Calculated properties

| Formula | Symmetry | System | Theory | Remark | Result |
|---|---|---|---|---|---|
| PdSi | Pnma | free-standing 0.69 nm thick (010) film, 4 atomic layers, 300 K, current along [001] | PBEsol + non-self-consistent spin-orbit coupling on rescaled r2SCAN geometries | not checked against measurements | ballistic conductance normalised to width 3.37 G₀/nm; G<sub>ballistic</sub>/A 0.381 ×10¹⁵ S/m²; area-normalized ballistic conductance relative to bulk 0.824; fraction of bulk conductivity at the same constant scattering time 0.562 |
| aluminum-doped cubic ZnS (space group F-43m), 1.56% Zn-site substitution, 4.0×10²⁰ cm⁻³ | - | periodic array of neutral dopants, at the undoped r2SCAN lattice, no spin-orbit coupling | TASK on r2SCAN geometries | not checked against measurements | electron Fermi energy referenced to the conduction band edge 0.634 eV |
| CdMg<sub>3</sub>Te<sub>4</sub> | P-43m | Na-on-Mg substitution (Na<sub>Mg</sub>), an ordered alloy | HSE06 hybrid DFT | a lower state may be missing; a further charge may be stable; not checked against measurements | highest stable defect charge state 1 e; lowest thermodynamically stable charge state -1 e |
| aqueous-phase oxidation of Zn(OH)(H<sub>2</sub>O)<sub>2</sub>-SH (a model cluster for ZnS) with H<sub>2</sub>O<sub>2</sub> at the Zn-S bond | - | 3 further explicit waters, etchant at 1 mol/L, multistep oxidation | PBE0-D3(BJ)/SMD//B3LYP-D4 | this method missed its lab check; the metal has fewer neighbors than in many solids, so may react far more easily than its film; the metal may hold too few waters; ωB97M-V's barriers on metals are below measured ones | ΔG‡(25 °C, largest rise from reactants or any earlier minimum) 113.2 kJ/mol; log₁₀(k<sub>TST</sub>/s⁻¹) per bond (25 °C, [etchant] = 1 M) -7.0 |
| Si0.5Ge0.5(100)-(2×1), with one F on each dimer atom | - | etch step (*Si)GeF3 + HF(g) → *SiH + GeF4(g) (HF breaking the last Ge-Si back bond; once the site has reacted with 2 F2), at the Ge that starts bonded to F at 1.70, F at 1.76, F at 1.76, F at 2.27 and Si at 2.37 Å, whose 2.37 Å bond breaks, 1.22 nm² cell | transition-state theory on HSE06-D3(BJ)//r2SCAN+rVV10 | r2SCAN+rVV10 missed its lab check on barriers; one random arrangement of the alloy | common logarithm of the rate in s⁻¹ per empty site for crossing the barrier from the gas at 1 Torr and 25 °C -26.8; common logarithm of the rate in s⁻¹ per empty site for crossing the barrier from the gas at 1 Torr and 250 °C -14.2; common logarithm of the rate in s⁻¹ per empty site for crossing the barrier from the gas at 1 Torr and 600 °C -7.4; log₁₀[k(25 °C)/s⁻¹] for reaction from the adsorbed complex -20.6; log₁₀[k(250 °C)/s⁻¹] for reaction from the adsorbed complex -6.5 |
| sinoite (disilicon dinitride oxide) | - | complex formed by antisite N on the O sublattice and antisite N on the O sublattice (N<sub>O</sub>–N<sub>O</sub>), charge -1, spin 1/2, about Cs symmetry, nucleus: O with 2 Si at 1.62 Å, 5.19 Å from the atom with the most spin, mean of 2 alike | DD-PBE0 on HSE06 geometries | this charge is never the stable one | isotropic hyperfine interaction with the oxygen-17 nucleus -2.24 MHz; ¹⁷O anisotropic HFCC A<sub>aniso</sub> (A∥ = A<sub>iso</sub> + 2A_aniso) -0.36 MHz; ¹⁷O nuclear quadrupole coupling e²Qq/h -5.35 MHz; spin density integrated over the atom's Voronoi cell 0.002 electrons |
| amorphous Ga-Zn oxide (Ga:Zn = 2:1) | - | nearest metal to an H on metal at interstitial H (charge -1) | LAK on r2SCAN geometries | such values missed their lab check; a learned potential made the glass; some sites include a lasting rearrangement of the glass; most sites probably have a lower form | zinc-67 quadrupolar coupling magnitude C_Q averaged across 8 sites where the atom is zinc 22.5 MHz; smallest absolute ⁶⁷Zn NQCC (C_Q) of 8 sites with Zn in that position 12.1 MHz; unsigned ⁶⁷Zn QCC (C_Q), max. over 8 Zn sites 57.5 MHz; 1σ dispersion in the magnitude of C_Q (e²qQ/h) for ⁶⁷Zn over 8 zinc sites 14.9 MHz; mean abs(C_Q) of ⁷¹Ga for 24 sites with Ga as that atom 21.0 MHz; minimum magnitude of C_Q(⁷¹Ga) over 24 such Ga sites 9.6 MHz |
| monoclinic zirconium oxide | P2<sub>1</sub>/c | As-on-O substitution (As<sub>O</sub>), on the O site with 3 Zr neighbours at a mean 2.09 Å, net spin 1 μB at charge +2 and 0 μB at charge +1 | r2SCAN meta-GGA | it has rearranged away from the named sites; one charge is never the lowest (negative U); such barriers missed their lab check, and real ones can be far lower | classical e⁻ capture barrier (CCD curve crossing, q<sub>initial</sub> = +2) 0.93 eV; Marcus barrier for electron capture in charge state +2 0.40 eV |
| elementary step CH<sub>2</sub>C(C)CH* → CH<sub>2</sub>CC* + CH* on the Al-terminated D0₂₃-ZrAl<sub>3</sub>(110) slab | - | - | RPBE//rev-vdW-DF2 | not checked against measurements | reaction energy E<sub>rxn</sub>, non-interacting separate adsorbates 0.54 eV |
| amorphous InGaZnO4 | - | O atom (bonded to 1 In, 1 Ga and 1 Zn; 2.56 Å from the defect) at an O vacancy holding one H (charge -1; as H on metal; the missing O was bonded to 2 Ga and 1 Zn; nearest metals Ga at 1.4 Å, Zn at 1.9 Å, Ga at 2.3 Å, Ga at 3.0 Å and Zn at 3.4 Å) | HSE06 on r2SCAN geometries | such values missed their lab check; a learned potential made the glass; it may ionize in a larger cell; metals trap two of the electrons, and in HSE06 such forms are almost never as stable as charge +1 | ¹⁷O quadrupole coupling C_Q (eQV_zz/h) 5.36 MHz |
| hydrolysis of the Si–H bond of SiH(OH)<sub>2</sub>-H in water | - | 3 further explicit waters, in pure water, associative path | PBE0-D3(BJ)/SMD//B3LYP-D4 | this method missed its lab check | ΔG of the reactant complex vs. separated reactants (25 °C) 8.0 kJ/mol; G(adduct intermediate) − G(separated reactants) at 25 °C 74.7 kJ/mol; G(TS2) − G(separated reactants) for the Si–H bond-breaking and H-transfer step at 25 °C 91.0 kJ/mol; relative Gibbs energy of the post-reaction complex (25 °C, separated reactants as zero) -74.1 kJ/mol |
| 4H-SiC with SiO<sub>2</sub> films on its polar faces (model 4) | - | C atom (bonded to 1 C at 1.61 Å and 3 Si at 1.89 to 1.94 Å; 1.3 Å from the defect's centre; 1.2 Å into the 4H-SiC from the interface at the Si face (0001) of 4H-SiC) at a regular C-C bond with added 2 H (charge 0; 0.6 Å into the 4H-SiC from the interface at the Si face (0001) of 4H-SiC) in a stack | HSE06 hybrid DFT | one small model of the interface; the named bond stays whole, and another breaks | ground-state intrinsic atomic orbital charge q<sub>IAO</sub> of C -0.81 e |